Simulation summary

MnFe6Ga [P-6m2], neutral Ga-on-Fe antisite (site 2 of 2), 24-atom cell, from the pure elements / r2SCAN+rVV10 (remark: doubtful: it includes the strain energy of another functional's geometry) / E$_{form}$: -0.56 eV
HfIr$_{2}$Zn [Fm-3m], neutral vacant Zn site, 32-site supercell, all Δμ = 0 relative to the elemental phases / r2SCAN / E$_{form}$: 2.44 eV
PuOsB$_{4}$ [Cmmm], neutral vacant Pu site, 24-site supercell, all Δμ = 0 relative to the elemental phases / PBEsol (remark: not the ground state) / E$_{form}$: 4.85 eV
Hf$_{2}$BTe [R-3m], neutral vacant B site, 28-site supercell, all Δμ = 0 relative to the elemental phases / optB88-vdW (remark: doubtful: it includes the strain energy of another functional's geometry) / E$_{form}$: 2.87 eV
La$_{2}$ScGe$_{2}$ [P4/mbm], neutral native La interstitial, 30-site supercell, all Δμ = 0 relative to the elemental phases / PET-MAD-S 1.6 (machine-learned potential) / E$_{form}$: 2.80 eV
HBiSe$_{2}$O$_{6}$, neutral vacant O site (site 4 of 6) in a sheet, 30-site supercell, all Δμ = 0 relative to the elemental phases / HSE06 / E$_{form}$: 2.36 eV
Y5Ge3 [P63/mcm], neutral Xe interstitial, 32-atom cell, Ge-rich / PET-OMAD-S (machine-learned potential) / E$_{form}$: 3.70 eV
SnPt$_{3}$SSe$_{7}$ [P3m1], neutral interstitial O atom, 48-site supercell, all Δμ = 0 relative to the elemental phases / r2SCAN (remark: doubtful: it includes the strain energy of another functional's geometry) / E$_{form}$: -0.29 eV
In$_{3}$AlPAs$_{3}$ [Pm], neutral native Al interstitial, 32-site supercell, all Δμ = 0 relative to the elemental phases / mBEEF (remark: doubtful: it includes the strain energy of another functional's geometry) / E$_{form}$: 3.31 eV
Ni$_{4}$AgIn [F-43m], neutral antisite Ag on the In sublattice, 24-site supercell, all Δμ = 0 relative to the elemental phases / PBEsol (remark: doubtful) / E$_{form}$: 0.85 eV
Mg3RhPt2In3 [P31m], neutral Pt-on-Rh antisite, 54-atom cell, from the pure elements / PBEsol / E$_{form}$: -0.35 eV
IrCo$_{14}$Ni [P4/mmm], neutral vacant Co site (site 1 of 5), 32-site supercell, all Δμ = 0 relative to the elemental phases / MACE-MPA-0 (machine-learned potential) / E$_{form}$: 1.89 eV
La$_{2}$Ru$_{3}$RhGe$_{4}$ [P-4m2], neutral native La interstitial, 30-site supercell, all Δμ = 0 relative to the elemental phases / r2SCAN+SOC (remark: doubtful: it includes the strain energy of another functional's geometry) / E$_{form}$: 5.29 eV
HfWMo2Si8 [Cmmm], neutral Si vacancy (next to 2 Hf, 1 Mo, 9 Si and 2 W), 24-atom cell, from the pure elements / r2SCAN (remark: doubtful: a label or description may not fit the structure that was computed) / E$_{form}$: 2.54 eV
Ba$_{3}$LaAg$_{4}$ [P4/mmm], neutral antisite Ba on the La sublattice, 32-site supercell, all Δμ = 0 relative to the elemental phases / HSE06 (remark: doubtful: it includes the strain energy of another functional's geometry) / E$_{form}$: 0.27 eV
In$_{6}$GaAlN$_{8}$ [Pm], neutral vacant In site (site 4 of 6), 32-site supercell, all Δμ = 0 relative to the elemental phases / HSE06 (remark: doubtful: it includes the strain energy of another functional's geometry) / E$_{form}$: 6.26 eV
ZrTiPd$_{2}$Cu$_{2}$Al$_{2}$ [P-4m2], neutral antisite Ti on the Zr sublattice, 32-site supercell, all Δμ = 0 relative to the elemental phases / r2SCAN / E$_{form}$: 0.29 eV
Ti$_{3}$Ir$_{2}$NiInAl$_{2}$ [Amm2], neutral vacant Al site, 27-site supercell, all Δμ = 0 relative to the elemental phases / r2SCAN+rVV10 / E$_{form}$: 3.32 eV
LiAg3I4 [I-42m], neutral Ag vacancy (site 2 of 2), 32-atom cell, from the pure elements / PBEsol / E$_{form}$: 0.69 eV
Rb2SeF4Br2 [I4/mmm], neutral Br vacancy, 36-atom cell, from the pure elements / PBEsol / E$_{form}$: 1.53 eV
CaCu$_{6}$O$_{8}$ [Fm-3m], neutral interstitial H atom, 30-site supercell, all Δμ = 0 relative to the elemental phases / PBEsol / E$_{form}$: -0.99 eV
Sr7Au3 [P63mc], neutral Sr vacancy (site 3 of 3), 40-atom cell, Sr-rich / r2SCAN / E$_{form}$: 1.13 eV
AgS$_{2}$ [P2/c], neutral vacant S site (site 1 of 2), 24-site supercell, μ_Ag at the Ag-rich limit / PBEsol / E$_{form}$: 1.21 eV
I [C2], neutral monovacancy (site 3 of 4), 24-site supercell, all Δμ = 0 relative to the elemental phases / PBE0 (remark: doubtful: it includes the strain energy of another functional's geometry) / E$_{form}$: 0.77 eV